| Crystal | Symmetry | Functional | Theoretical density [g/cm^3] | Decomposition energy ΔE_d (compound minus competing phases) [meV atom⁻¹] | Cohesion energy [eV atom⁻¹] |
|---|---|---|---|---|---|
| Ni2AlZr2N5 | Pm, no. 6 | r2SCAN meta-GGA | 4.87 | 107 | 5.89 |